| Formula | Symmetry | System | Method | Remark | Result |
|---|---|---|---|---|---|
| Mg3Ir2RhGa3 | P-62m | (10-10) surface, 18.8 Å film | r2SCAN | - | density of states within about 0.2 eV of the Fermi level 0.371 states/eV per atom |
| W3Mo | #139 | (100) surface plane, 8.9 Å film | HSE06 | - | density of states within about 0.2 eV of the Fermi level 0.583 states/eV per atom |
| TiPt5 | - | (100) film, about 10 Å thick, with Ir for the outermost Pt | HSE06 | - | density of states within about 0.2 eV of the Fermi level 0.744 states/eV per atom |
| Ti4CO | #109 | (110) surface plane, 9.9 Å film | HISS | - | density of states within about 0.2 eV of the Fermi level 0.419 states/eV per atom |
| Ag8As | I4/mmm | (100) surface, 13.0 Å film | r2SCAN+SOC | - | density of states within about 0.2 eV of the Fermi level 0.340 states/eV per atom |
| IrRh2CoAl4 | #166 | (11-20) surface plane, 4.2 Å film | r2SCAN | - | density of states within about 0.2 eV of the Fermi level 0.530 states/eV per atom; spin polarisation near the Fermi level -5.07 %; largest spin moment on one atom 1.714 μB |
| YPtNi | P-62m | (10-10) surface, 17.6 Å film | HSE06 | - | density of states within about 0.2 eV of the Fermi level 0.428 states/eV per atom |
| LaIr2Al2 | - | (100)-oriented film, about 8 Å thick (on the ordered crystal's own axes), with Ga for the outermost Al | r2SCAN | - | density of states within about 0.2 eV of the Fermi level 0.539 states/eV per atom |
| low-temperature triclinic iridium ditelluride | - | (001) surface plane, 8.5 Å film | r2SCAN | - | density of states within about 0.2 eV of the Fermi level 0.676 states/eV per atom |
| MgV4GaC2 | #187 | (11-20) surface plane, 7.3 Å film | r2SCAN+D3(BJ)-ATM | - | density of states within about 0.2 eV of the Fermi level 0.727 states/eV per atom |
| NbMn2S6 | #12 | two-dimensional crystal, 1 layer | r2SCAN+D3(BJ) | - | density of states within about 0.2 eV of the Fermi level 0.312 states/eV per atom; spin polarisation near the Fermi level -68.96 %; largest spin moment on one atom 2.876 μB |
| Mg5La2Y | #139 | - | MS-PBEl | - | density of states within about 0.2 eV of the Fermi level 0.885 states/eV per atom |
| Fe5Ga | #12 | - | PBEsol | - | density of states within about 0.2 eV of the Fermi level 0.678 states/eV per atom; spin polarisation near the Fermi level 5.78 %; largest spin moment on one atom 2.284 μB |
| NiCu3 | R-3m | (11-20) surface, 5.0 Å film | r2SCAN | - | density of states within about 0.2 eV of the Fermi level 0.572 states/eV per atom; spin polarisation near the Fermi level -29.96 %; largest spin moment on one atom 0.735 μB |
| Rh3In4 | #166 | (0001) surface plane, 7.2 Å film | PBEsol | - | density of states within about 0.2 eV of the Fermi level 0.584 states/eV per atom |
| La4Ag3Sn | I4/mmm | (100) surface, 10.8 Å film | HSE06 | - | density of states within about 0.2 eV of the Fermi level 0.762 states/eV per atom |
| TaCo2Ni | - | (100) film, about 9 Å thick, with Ru for the outermost Co | HSE06 | - | density of states within about 0.2 eV of the Fermi level 0.396 states/eV per atom; spin polarisation near the Fermi level -17.97 %; largest spin moment on one atom 1.839 μB |
| ScCoFeGe2 | I-4m2 | (100) surface, 7.7 Å film | r2SCAN | - | density of states within about 0.2 eV of the Fermi level 0.512 states/eV per atom; spin polarisation near the Fermi level -12.57 %; largest spin moment on one atom 2.827 μB |
| FePd6Au5 | #65 | (010) surface plane, 6.0 Å film | HSE06 | doubtful | density of states within about 0.2 eV of the Fermi level 0.275 states/eV per atom |
| SnTe3 | #123 | - | LDA | - | density of states within about 0.2 eV of the Fermi level 0.469 states/eV per atom |
| W2Fe3Si | #194 | (10-10) surface plane, 8.1 Å film | r2SCAN | - | density of states within about 0.2 eV of the Fermi level 0.656 states/eV per atom; spin polarisation near the Fermi level -31.76 %; largest spin moment on one atom 3.135 μB |
| La2Ni3Si2 | #12 | (110) surface plane, 10.4 Å film | r2SCAN | - | density of states within about 0.2 eV of the Fermi level 0.694 states/eV per atom |
| SmCd2 | - | (10-10) film, about 9 Å thick, with Li for the outermost Cd | PBEsol+U+SOC | - | density of states within about 0.2 eV of the Fermi level 0.916 states/eV per atom; largest spin moment on one atom 5.735 μB; largest orbital moment on one atom, in size 1.391 μB |
| YPdBC | #129 | (100) surface plane, 7.4 Å film | BEEF-vdW | - | density of states within about 0.2 eV of the Fermi level 0.269 states/eV per atom |